1. the gas-phase insertion SiH2I2 + SiCl2 → SiH2ISiCl2I: CCSD(T)//ωB97X-D3(BJ) (remark: the same calculation in ωB97M-V missed its lab check on activation energies; its basis overbinds saddles with such heavy atoms, so the barrier is probably too low) singlet TS enthalpy relative to isolated reactants (T = 298 K) 33.9 kJ mol⁻¹